First-principles data

DFT-r2SCAN run on non-crystalline Ga-Zn oxide of metal composition Ga:Zn = 1:2, H atom (neighbours Zn at 1.63 Å (which has 3 O), Zn at 1.69 Å (3 O); nearest O at 2.29 and 2.58 Å) at an O vacancy holding one H (charge -1; as H on metal; the missing O was bonded to 4 Zn; nearest metals Zn at 1.6 Å, Zn at 1.8 Å, Zn at 1.9 Å, Zn at 2.1 Å and Zn at 2.9 Å) (remark: such values missed their lab check, which had only other elements; a learned potential made the glass; it may ionize in a larger cell; metals trap two of the electrons, and in HSE06 such forms are almost never as stable as charge +1) finished: C_Q(²H) = -0.050 MHz, η (EFG) = 0.79
HSE06 on r²SCAN geometries run on amorphous InGaZnO_x (In/Ga/Zn molar ratio 1/4/1), Ga atom (bonded to 4 O; 3.19 Å from the defect) at interstitial H (charge -1; as a hydroxyl; nearest metals Ga at 2.4 Å, Ga at 2.5 Å, In at 2.6 Å, Ga at 2.7 Å and In at 2.9 Å) (remark: such values missed their lab check; a learned potential made the glass; metals trap two of the electrons, and in HSE06 such forms are almost never as stable as charge +1; includes a lasting rearrangement of the glass) finished: ⁷¹Ga QCC (C_Q) = 10.4 MHz
scalar-relativistic r²SCAN run on two-atom system of uncharged He and Pd in free space, most stable electronic state found within the spin-unrestricted approach finished: difference between the numbers of majority- and minority-spin electrons at 1.3 Å = 0.00, difference between the numbers of majority- and minority-spin electrons at 1.4 Å = 0.00, difference between the numbers of majority- and minority-spin electrons at 1.5 Å = 0.00, difference between the numbers of majority- and minority-spin electrons at 1.6 Å = 0.00, difference between the numbers of majority- and minority-spin electrons at 1.8 Å = 0.00, difference between the numbers of majority- and minority-spin electrons at 2 Å = 0.00
DFT-r2SCAN run on 4H-SiC, defect pair of a substitutional chlorine impurity at the carbon site and a hydrogen interstitial defect (Cl(C)–H(i)), 4H polytype, charge +2, Cs symmetry, local vibrational mode: the highest of 3, mainly a stretch of Si-H (remark: the structure may be metastable in r2SCAN) finished: 1D anharmonic fundamental frequency along this mode = 2264 cm⁻¹, first overtone ν_02 (anharmonic) = 4481 cm⁻¹, anharmonic v = 0 → 1 transition wavenumber on deuteration (H → D) = 1630 cm⁻¹, anharmonic H/D frequency ratio = 1.389, relative frequency shift due to anharmonicity Δν_anh/ν_harm = -2.1 %
PBE0-D3(BJ) run on the gas-phase reaction InCl2(NMe2) → InCl(NMe2) + Cl (remark: not checked against measurements) finished: bond dissociation enthalpy (BDE) at 298 K = 356.4 kJ/mol, ΔS(298 K, 1 bar) for the reaction = 165 J/(mol K)
r²SCAN ΔSCF on r²SCAN+rVV10 geometries run on α-cristobalite SiO2(101) with 4.9 Q³ silanols/nm², C atom (in C10H26HfN3; bonded to 3 H and C; one of 5 alike) of the adsorbed product of the step O-Hf(NEt2)3* → O-Hf(NHEt)(NEt2)2* + CH2=CH2 (earlier: Hf(NEt2)4 binds at O-H and loses NEt2 as HNEt2), surface coverage 0.61 nm⁻² (remark: its lab check passed, but had no case like this; the product may have lower forms) finished: C 1s core ionization energy (relative to the vacuum level of the surface with no adsorbate, calibrated using one experimental peak) = 289.91 eV
rev-vdW-DF2 on r²SCAN+rVV10 geometries run on a-Al2SiO5, one triplet O2 molecule, at the minimum-energy site of one simulation cell, centre 2.49 Å from the closest atom of the guest-free glass, closest contact O···Al = 2.22 Å (remark: not checked against measurements; a learned potential made the glass; the search can miss sites where the gas takes an electron or reacts) finished: ΔE_sol (free gas → dissolved state, negative if exothermic) = 0.14 eV
PBE0-D3(BJ)//ωB97X-D3(BJ) run on ligand-exchange pathway from TaCl5 + SiH2I2 to TaCl4I + SiH2ClI in the gas phase (remark: not checked against measurements) finished: enthalpy change from reactants to products at 298 K = 1.2 kJ/mol
r²SCAN+rVV10//rev-vdW-DF2 run on the reaction RhO(chd)* → Rh(chd)* + O* on Rh(111), chd: 1,3-cyclohexadiene (remark: the same calculation in rev-vdW-DF2 missed its lab check; the slab's lower magnetic state isn't used) finished: reaction barrier measured from the adsorbed reactant = 0.08 eV
HSE06 on r²SCAN geometries run on ZnSe (F-43m), coherent twin boundary on (111), a rotation twin, under 3% tensile strain along the plane's normal, counting the work against that constant stress, repeated every 34 Å (remark: not checked against measurements) finished: calculated band gap of the perfect crystal = 2.215 eV
r²SCAN+rVV10 run on ZrO2 (polar orthorhombic, No. 29) doped with Al and Ta on 6.25% and 6.25% of the cation sites respectively, zero stress, one Zr28Al2Ta2O64 special quasirandom structure (SQS) finished: mean Born dynamical charge of Al = 3.47 e, mean Born dynamical charge of Zr = 5.35 e, mean Born dynamical charge of Ta = 6.24 e, mean Born dynamical charge of O = -2.65 e
DFT-HSE06 run on oxygen vacancy near the a-HfO2/a-SiO2 interface, 3.1 Å deep in the a-SiO2 layer measured from interface 1, bonded to 2 Si (remark: one site in one model) finished: net spin moment of the cell at charge +2 = 0.00 μ_B, shortest Si···Si separation across the vacancy, charge state +2 = 4.19 angstrom
harmonic transition-state theory on optB88-vdW//rev-vdW-DF2 run on reaction Ta(CO)* → Ta* + CO* on Si-terminated TaSi2(10-12) (remark: the same calculation in rev-vdW-DF2 missed its lab check on barriers; the surface itself rearranges) finished: log10 of the forward rate constant in s⁻¹ at 200 °C = 0.0, log10 of the forward rate constant in s⁻¹ at 300 °C = 2.4, log10 of the forward rate constant in s⁻¹ at 400 °C = 4.1
DFT-r2SCAN run on non-crystalline In-Zn oxide of metal composition In:Zn = 5:1, In atom (neighbours O at 2.07, 2.10, 2.11, 2.23 and 2.36 Å; nearest metal In at 3.10 Å; 1.95 Å from the defect) at an O vacancy (charge +2; the missing O was bonded to 2 In and 1 Zn; nearest metals In at 1.9 Å, Zn at 2.0 Å, In at 2.2 Å, In at 3.0 Å and In at 3.2 Å) (remark: not checked against measurements; a learned potential made the glass; the structure isn't a minimum in HSE06; without the cell's charged background, about 0.2 eV higher per unit of positive charge; with the core hole its sign may differ) finished: initial-state contribution to the In 1s binding energy shift from the average over In atoms in the defect-free film = 0.32 eV, change in the atom's initial-state In 1s binding energy on introducing the defect = 0.55 eV
r²SCAN+rVV10 run on TiCl4 adsorbed at the bare (110) facet of GaP, adsorbed without dissociation, 0.80/nm² (remark: this method missed its lab check) finished: adsorption energy E_ads (negative = exothermic) = -1.12 eV
transition-state theory on ωB97M-V//r²SCAN+rVV10 run on amorphous Al2O3 with 7.2 OH/nm², tricarbonyl(cycloheptatriene)molybdenum adsorbed on a full inhibitor layer of ethanol (bound by EtOH + OH* → C2H5O* + H2O; 5.4 per nm²), lateral cell area: 1.11 nm² (remark: not checked against measurements; one patch of a glass that a learned potential made; the slab has a lower form; with estimated vibrations) finished: E_a(molecular desorption, 250 °C) in the Arrhenius rate law = 0.66 eV, 150 °C rate constant for desorption as the intact molecule, as log10(k/s⁻¹) = 10.1, 250 °C rate constant for desorption as the intact molecule, as log10(k/s⁻¹) = 11.6, 350 °C rate constant for desorption as the intact molecule, as log10(k/s⁻¹) = 12.6
r²SCAN with semicore states run on a-InGaZnO4 (cooling rate 270 K/ps), In atom (bonded to 5 O at 2.04 to 2.38 Å), defect-free, melt-quenched sample 5 (remark: such values missed their lab check, which had only other elements; a learned potential made the glass) finished: ¹¹⁵In NMR quadrupolar coupling parameter C_Q = 275 MHz
DFT-r2SCAN run on Si1 Ti1 (No. 62), substitutional tungsten impurity at the silicon site (WSi) finished: relaxation volume in a 192-site supercell = 8.2 Å^3, minimum interatomic distance between the defect atom and Ti = 2.52 angstrom, displacement of the W defect atom from its site center = 0.37 angstrom, net atomic charge of the W defect atom from Bader analysis = -1.00 e
optB88-vdW//rev-vdW-DF2 run on SiH(CH3)2* → Si(CH3)2* + H* on Ir(111) (remark: not checked against measurements) finished: surface reaction energy ΔE, each adsorbate in its own cell = -1.00 eV
r²SCAN-D4/SMD//B3LYP-D4 run on aqueous Ga(OH)2(H2O)-OGa(OH)2(H2O) + HBr reaction (Ga–O cleavage, Ga2O3 cluster model), pathway with the new ligand coordinating to the metal first, 3 additional explicit waters, preformed etchant complex at 1 mol/L (remark: this method missed its lab check; the metal has fewer neighbors than in many solids, so may react far more easily than its film; the metal may hold too few waters; ωB97M-V's barriers on metals are below measured ones; forms with a further bridge, which can be much lower, were left out) finished: Gibbs free energy barrier at 25 °C (largest rise from the reactants or any preceding minimum) = 35.2 kJ/mol, per-bond log10 TST rate (rate in s⁻¹) for 1 M preassociated etchant at T = 25 °C = 6.6
PBE0-D3(BJ)//ωB97X-D3(BJ) run on the gas-phase dissociation Ta(tBu)F4 → Ta(tBu)F3 + F (remark: not checked against measurements) finished: bond dissociation energy D_0 = 5.95 eV
rev-vdW-DF2 run on BF on B-precovered Mo(321) (23.4 B/nm²), simulation cell of 1.11 nm² in the surface plane (remark: the layer has a lower arrangement that the search missed) finished: sum of net atomic Bader charges over the adsorbate = 0.07 e, ΔWF on adsorption = 0.22 eV, highest adsorbate normal-mode frequency (harmonic approximation) = 1194 cm⁻¹
LAK + defect scattering theory run on Ni2 Si1 (No. 62), substitutional copper impurity at the nickel site (CuNi), Ni site, Wyckoff 4c, nearest neighbor Si, d_NN = 2.32 Å (remark: not checked against measurements) finished: orientationally averaged specific residual resistivity (dilute limit) = 3.43 μΩ cm per at.%
r²SCAN+rVV10 run on amorphous HfO2 with 6.7 OH/nm², H2O adsorbed on a full inhibitor layer of acetylacetone (enol) (bound by Hacac + OH* → C5H7O2* + H2O; 3.3 per nm²), lateral cell area: 1.19 nm² (remark: one patch of a glass that a learned potential made) finished: d_min(O_molecule–Hf_surface) = 2.64 angstrom, d_min(H_molecule–O_surface) = 1.96 angstrom, adsorbate net charge from Bader analysis = -0.01 e